DFT results

At the RPA on r2SCAN's orbitals level, Al_i in amorphous Na2Si2O5 (charge +3, mean over cells) (remark: not checked against measurements; a learned potential made the glass; a lower path may be missing; from 1 of 2 cells) shows a change from r2SCAN in the barrier to migrate 10 Å from its lowest site of -0.02 eV.

At the RPA on r2SCAN's orbitals level, Li_i in amorphous La2O3 (charge +1, mean over cells) (remark: not checked against measurements; a learned potential made the glass; from 1 of 3 cells) shows a change from r2SCAN in the barrier to migrate 10 Å from its lowest site of 0.06 eV.

According to RPA on r2SCAN's orbitals, Al_i in amorphous Y2O3 (charge +3, mean over cells) (remark: not checked against measurements; a learned potential made the glass; may be too low, as a lower state was found; from 1 of 2 cells) has a change from r2SCAN in the barrier to migrate 10 Å from its lowest site of 0.06 eV.

According to RPA on r2SCAN's orbitals, an extra Na atom in borosilicate glass with four B to 15 Si (charge +1, mean over cells) (remark: not checked against measurements; the glass is a bond-switching model; from 1 of 2 cells) has a change from r2SCAN in the barrier to migrate 10 Å from its lowest site of -0.02 eV.

According to RPA on r2SCAN's orbitals, potassium interstitial in hydrogenated SiCN glass, 21 at.% hydrogen (charge +1, mean over cells) (remark: not checked against measurements; the glass is a bond-switching model; the guest binds to a flaw of the glass in some cells; a lower path may be missing; from 1 of 2 cells) has a change from r2SCAN in the barrier to migrate 10 Å from its lowest site of -0.02 eV.

At the RPA on r2SCAN's orbitals level, an extra Na atom in low-density amorphous SiO2 (charge +1, mean over cells) (remark: not checked against measurements; the glass is a bond-switching model; from 1 of 2 cells) shows a change from r2SCAN in the barrier to migrate 10 Å from its lowest site of 0.00 eV.

According to RPA on r2SCAN's orbitals, Al_i in amorphous Al3O3N (charge +1, mean over cells) (remark: not checked against measurements; a learned potential made the glass; charge or spin leaves the guest in some cells; a lower path may be missing; from 1 of 2 cells) has a change from r2SCAN in the barrier to migrate 10 Å from its lowest site of -0.03 eV.

According to RPA on r2SCAN's orbitals, an extra K atom in amorphous CaMgSi2O6 (charge +1, mean over cells) (remark: not checked against measurements; a learned potential made the glass; from 1 of 2 cells) has a change from r2SCAN in the barrier to migrate 10 Å from its lowest site of 0.08 eV.

At the RPA on r2SCAN's orbitals level, an extra Al atom in amorphous Y2Si2O7 (charge +3, mean over cells) (remark: not checked against measurements; a learned potential made the glass; a lower path may be missing; from 1 of 2 cells) shows a change from r2SCAN in the barrier to migrate 10 Å from its lowest site of 0.03 eV.

According to RPA on r2SCAN's orbitals, Mo_i in amorphous TiO2 (charge +6, mean over cells) (remark: not checked against measurements; a learned potential made the glass; a saddle is unconfirmed; a lower path may be missing; from 1 of 3 cells) has a change from r2SCAN in the barrier to migrate 10 Å from its lowest site of -0.30 eV.

According to RPA on r2SCAN's orbitals, an extra Al atom in amorphous SiO2 with one OH group to six Si (charge +1, mean over cells) (remark: not checked against measurements; the glass is a bond-switching model; a lower path may be missing; from 1 of 3 cells) has a change from r2SCAN in the barrier to migrate 10 Å from its lowest site of 0.18 eV.

At the RPA on r2SCAN's orbitals level, an extra Cu atom in amorphous La2Si2O7 (charge +1, mean over cells) (remark: not checked against measurements; a learned potential made the glass; a lower path may be missing; from 1 of 2 cells) shows a change from r2SCAN in the barrier to migrate 10 Å from its lowest site of 0.03 eV.

According to RPA on r2SCAN's orbitals, an extra K atom in amorphous Na2Si2O5 (charge +1, mean over cells) (remark: not checked against measurements; a learned potential made the glass; from 1 of 2 cells) has a change from r2SCAN in the barrier to migrate 10 Å from its lowest site of 0.01 eV.

At the RPA on r2SCAN's orbitals level, an extra Na atom in amorphous Ta2O5 (charge +1, mean over cells) (remark: not checked against measurements; a learned potential made the glass; from 1 of 3 cells) shows a change from r2SCAN in the barrier to migrate 10 Å from its lowest site of 0.02 eV.

According to RPA on r2SCAN's orbitals, an extra Al atom in amorphous LaAlO3 (charge +1, mean over cells) (remark: not checked against measurements; a learned potential made the glass; a saddle is unconfirmed; from 1 of 2 cells) has a change from r2SCAN in the barrier to migrate 10 Å from its lowest site of 0.12 eV.

According to RPA on r2SCAN's orbitals, lithium interstitial in hydrogenated SiCN glass, 39 at.% hydrogen (charge +1, mean over cells) (remark: not checked against measurements; the glass is a bond-switching model; from 1 of 4 cells) has a change from r2SCAN in the barrier to migrate 10 Å from its lowest site of 0.04 eV.

According to RPA on r2SCAN's orbitals, Li_i in amorphous TiO2 (charge +1, mean over cells) (remark: not checked against measurements; a learned potential made the glass; from 1 of 3 cells) has a change from r2SCAN in the barrier to migrate 10 Å from its lowest site of 0.07 eV.

At the RPA on r2SCAN's orbitals level, a single Na impurity in carbon-doped silicon oxide (SiCOH) with 25% CH2 bridging (charge +1, mean over cells) (remark: not checked against measurements; the glass is a bond-switching model; from 1 of 3 cells) shows a change from r2SCAN in the barrier to migrate 10 Å from its lowest site of 0.00 eV.

According to RPA on r2SCAN's orbitals, an extra Cu atom in organosilicate glass (SiCOH) with one methyl group to each Si (charge +1, mean over cells) (remark: not checked against measurements; the glass is a bond-switching model; a saddle is unconfirmed; from 1 of 3 cells) has a change from r2SCAN in the barrier to migrate 10 Å from its lowest site of 0.04 eV.

According to RPA on r2SCAN's orbitals, a single K impurity in carbon-doped silicon oxide (SiCOH) with 25% CH2 bridging (charge +1, mean over cells) (remark: not checked against measurements; the glass is a bond-switching model; from 1 of 3 cells) has a change from r2SCAN in the barrier to migrate 10 Å from its lowest site of -0.02 eV.